Calculated properties

Within DFT-r2SCAN, an In atom (bonded to 5 O; 3.08 Å from the defect) at interstitial H (charge -1; as a hydroxyl; nearest metals Ga at 2.7 Å, Zn at 2.7 Å, In at 2.9 Å, In at 2.9 Å and In at 3.1 Å) in amorphous In-Ga-Zn-O (In:Ga:Zn = 2:2:1) (remark: such values missed their lab check, which had only other elements; a learned potential made the glass; metals trap two of the electrons, and in HSE06 such forms are almost never as stable as charge +1) is found to have a quadrupole coupling C_Q of ¹¹⁵In of 147 MHz and a field-gradient asymmetry η of 0.54. CF₃* dissociation to CF₂* + F* at the (110) surface of molybdenum was studied in harmonic transition-state theory on optB88-vdW//rev-vdW-DF2 (remark: the same calculation in rev-vdW-DF2 missed its lab check on barriers; further bonds break past the saddle), where its log10 of the forward rate constant in s⁻¹ (200 °C) equals 12.5, its log10 of the forward rate constant in s⁻¹ (300 °C) equals 12.7, its log10 of the forward rate constant in s⁻¹ (400 °C) equals 12.8 and its log10 of the backward rate constant in s⁻¹ (300 °C, per site at unit coverages) equals 2.6. Within LAK on r²SCAN geometries, an In atom (bonded to 5 O; 2.52 Å from the defect) at an O vacancy holding two H (charge +2; as one H on metal and a hydroxyl; the missing O was bonded to 1 In, 1 Ga and 2 Zn; nearest metals Ga at 1.8 Å, Zn at 2.1 Å, In at 2.5 Å, Zn at 2.9 Å and Zn at 3.5 Å) in amorphous In-Ga-Zn-O (In:Ga:Zn = 4:2:3) (remark: such values missed their lab check, which had only other elements; a learned potential made the glass) is found to have a quadrupole coupling C_Q of ¹¹⁵In of 231 MHz. An In atom (neighbours O at 2.06, 2.09, 2.11 and 2.12 Å; nearest metal Ga at 3.12 Å; 2.24 Å from the defect) at an O vacancy (charge +1; the missing O was bonded to 3 In; nearest metals In at 2.0 Å, In at 2.2 Å, In at 2.3 Å, Ga at 3.3 Å and Ga at 3.7 Å) in low-density amorphous InGaZnO₄ (4.75 g/cm³) was studied in LAK on r²SCAN geometries (remark: not checked against measurements; a learned potential made the glass; the isotropic part lacks core polarization; this form is never the stable one in HSE06), where its isotropic ¹¹⁵In hyperfine coupling equals 373 MHz, its principal ¹¹⁵In hyperfine value (smallest in size) equals 358 MHz, its principal ¹¹⁵In hyperfine value (middle in size) equals 360 MHz and its principal ¹¹⁵In hyperfine value (largest in size) equals 401 MHz.